{"formula": "SrBi5", "sg": "C2/m", "xc": "GGA-PBEsol", "lattice parameter a [Å]": 8.576, "b [Å]": 10.95, "c [Å]": 5.139, "density ρ [g/cm^3]": 9.764, "mean nearest-neighbour distance [Å]": 3.220, "mean separation ⟨d⟩ between strontium and its 14 closest neighbors [Å]": 3.714}
{"formula": "SnO", "sg": "Pmn2_1, orthorhombic", "case": "+2.4% shear strain between [100] and [001]", "xc": "rev-vdW-DF2", "remark": "doubtful: it relaxed to a cell whose proportions differ from the given one's by over 8%", "E(ε) − E(0) [meV atom⁻¹]": 0.666, "stress in shear [GPa]": 0.459}
{"formula": "Zr2WRh", "sg": "P4/mmm, tetragonal", "xc": "HSE06", "bulk elastic modulus [GPa]": 180}
{"formula": "YRu2P2", "sg": "I4/mmm, tetragonal", "case": "on the lattice of ScRu2P2", "xc": "r²SCAN", "electronic DOS in a window of about ±0.2 eV centered on the Fermi energy [states/eV per atom]": 0.336}